First-principles data

DD-r²SCAN predicts that an Au substitutional paired with a Se substitutional in silicon (μ_tot(q = 0) = 1 μB, μ_tot(q = -1) = 0 μB) (remark: such values missed their lab check) has a vertical defect-to-conduction-band transition energy, initial charge -1 of 0.32 eV, an Eem for hole capture at q = -1 (vertical, if radiative) of 0.83 eV and an optical ionization energy (vertical) for hole detrapping from charge 0 of 1.10 eV.
HSE06 predicts that a Te-on-O substitution in bixbyite indium oxide (spin-polarized, total moment 1 μB at charge state +3 and 0 μB at charge state +2, not the lowest-energy structure but a metastable one at charge state +3) (remark: it has rearranged away from the named sites; one charge is never the lowest (negative U); the host also self-traps holes; such energies were too low in their lab check) has an optical ionization energy (vertical) for hole detrapping from charge +3 of 1.83 eV.
HISS predicts that an Ir-on-Zr substitution in monoclinic zirconia (μ_tot(q = -4) = 1 μB, μ_tot(q = -5) = 0 μB) (remark: it has rearranged away from the named sites; one charge is never the lowest (negative U); such values missed their lab check) has a vertical defect-to-conduction-band transition energy, initial charge -5 of 2.02 eV.
r2SCAN gives W in an interstitial position in monoclinic hafnium oxide (μ_tot(q = -3) = 1 μB, μ_tot(q = -4) = 0 μB) (remark: one charge is never the lowest (negative U); one charge would lose its carrier to a band; such energies were too low in their lab check) a vertical defect-to-conduction-band transition energy, initial charge -4 of 0.79 eV.
r2SCAN predicts that a N-on-O substitution paired with the Ga vacancy in beta-gallium oxide in C2/m, monoclinic (4 O around the Ga site (mean 1.84 Å) and 3 Ga around the O site (mean 1.87 Å), M = 1 μ_B for charge -1, 0 μ_B for charge -2, charge -2 in its metastable form) (remark: one charge is never the lowest (negative U); a lower electronic state was found; such energies were too low in their lab check) has a vertical defect-to-conduction-band transition energy, initial charge -2 of 1.66 eV.
r2SCAN predicts that P on Si's site in ZrSiO4 in I41/amd (net spin 1 μB at charge 0 and 0 μB at charge -1, in a metastable form at charge 0) (remark: one charge is never the lowest (negative U); it has rearranged away from the named sites; a lower electronic state was found; such energies were too low in their lab check) has a vertical defect-to-conduction-band transition energy, initial charge -1 of 4.09 eV and an Eem for hole capture at q = -1 (vertical, if radiative) of 1.14 eV.
HSE06 gives a W-on-Al substitution in alpha-alumina in R-3c, rhombohedral (μ_tot(q = -1) = 2 μB, μ_tot(q = -2) = 1 μB) (remark: one charge is never the lowest (negative U); a lower state was found; such energies were too low in their lab check) a vertical defect-to-conduction-band transition energy, initial charge -2 of 2.64 eV and an Eem for hole capture at q = -2 (vertical, if radiative) of 5.47 eV.
r2SCAN predicts that a Ru-on-Ti substitution in rutile titanium dioxide in P4_2/mnm, tetragonal (μ_tot(q = -1) = 1 μB, μ_tot(q = -2) = 0 μB) (remark: depends on the cell's size; such energies were too low in their lab check) has a vertical defect-to-conduction-band transition energy, initial charge -2 of 0.76 eV.
r2SCAN gives Ag on Hf's site in HfZrO4 in Pc (net spin 1 μB at charge 0 and 0 μB at charge -1) (remark: the host also self-traps holes; such energies were too low in their lab check) an optical ionization energy (vertical) for hole detrapping from charge 0 of 1.43 eV.
r2SCAN gives C on the Si site paired with the Si vacancy in 4H-silicon carbide in P6_3mc, hexagonal (at the h site of Si and the k site of Si, spin moment 2 μB in charge state -2 and 1 μB in charge state -3) (remark: the spin is unsure; such energies were too low in their lab check) a vertical defect-to-conduction-band transition energy, initial charge -3 of 0.45 eV and an Eem for hole capture at q = -3 (vertical, if radiative) of 2.16 eV.
DD-r²SCAN gives a Pt-on-Zn substitution in zinc oxide (μ_tot(q = +1) = 1 μB, μ_tot(q = 0) = 0 μB) (remark: the spin is unsure; such values missed their lab check) a vertical defect-to-conduction-band transition energy, initial charge 0 of 2.21 eV, an Eem for hole capture at q = 0 (vertical, if radiative) of 1.14 eV and an optical ionization energy (vertical) for hole detrapping from charge +1 of 3.35 eV.
r2SCAN gives an Au-on-Si substitution in zinc-blende SiGe (ordered alloy, total magnetic moment 0 μB for q = -1 and 1 μB for q = -2) (remark: the spin is unsure; the same atoms are lower as another defect; one charge would lose its carrier to a band; such energies were too low in their lab check) a vertical defect-to-conduction-band transition energy, initial charge -2 of 0.06 eV and an Eem for hole capture at q = -2 (vertical, if radiative) of 0.71 eV.
r2SCAN predicts that N on S's site in zinc-blende ZnS in F-43m (net spin 0 μB at charge +1 and 1 μB at charge 0) (remark: it has rearranged away from the named sites; one charge would lose its carrier to a band; such energies were too low in their lab check) has an optical ionization energy (vertical) for hole detrapping from charge +1 of 2.70 eV.
HISS gives W on In's site next to a vacancy of Zn in InGaZnO4 in P2/m (with its cations ordered, on the In site with 6 O neighbours at a mean 2.19 Å, net spin 0 μB at charge +1 and 1 μB at charge 0) (remark: such values missed their lab check) a vertical defect-to-conduction-band transition energy, initial charge 0 of 1.94 eV and an Eem for hole capture at q = 0 (vertical, if radiative) of 2.10 eV.
r2SCAN gives a Cr-on-La substitution in A-lanthanum oxide (spin-polarized, total moment 4 μB at charge state -1 and 5 μB at charge state -2, not the lowest-energy structure but a metastable one at charge state -1) (remark: one charge is never the lowest (negative U); the spin is unsure; such energies were too low in their lab check) a vertical defect-to-conduction-band transition energy, initial charge -2 of 1.68 eV.
HSE06 predicts that Bi on Y's site in cubic Y2O3 in Ia-3 (on the Y site with 6 O neighbours at a mean 2.28 Å, net spin 0 μB at charge -2 and 1 μB at charge -3, in a metastable form at charge -3) (remark: one charge is never the lowest (negative U); one charge would lose its carrier to a band; such energies were too low in their lab check) has a vertical defect-to-conduction-band transition energy, initial charge -3 of 1.49 eV.
HSE06 predicts that W on Ge's site in diamond-cubic Ge in Fd-3m (net spin 2 μB at charge 0 and 1 μB at charge -1) (remark: the spin is unsure; such energies were too low in their lab check) has a vertical defect-to-conduction-band transition energy, initial charge -1 of 0.13 eV, an Eem for hole capture at q = -1 (vertical, if radiative) of 0.66 eV and an optical ionization energy (vertical) for hole detrapping from charge 0 of 0.78 eV.
r2SCAN predicts that a C-on-Si substitution paired with the N vacancy in beta-silicon nitride in P6_3/m, hexagonal (N site, CN = 3 (Si), d_avg = 1.74 Å, M = 0 μB (q = -1), 1 μB (q = -2), metastable at q = -2) (remark: such energies were too low in their lab check) has a vertical defect-to-conduction-band transition energy, initial charge -2 of 1.21 eV and an Eem for hole capture at q = -2 (vertical, if radiative) of 3.78 eV.